Calculated properties

Ta2NiRh3 (space group C2)
functional: r2SCAN meta-GGA
remark: doubtful: the cell and its end members may not have kept one structure
energy relative to the composition-weighted average of TaRh2 and TaNi2 in their Immm forms: 0.841 meV per atom

Ta2Ni3Rh (space group Amm2)
functional: vdW-DF2
remark: doubtful: the cell and its end members may not have kept one structure
energy relative to the composition-weighted average of TaRh2 and TaNi2 in their Immm forms: -8.095 meV per atom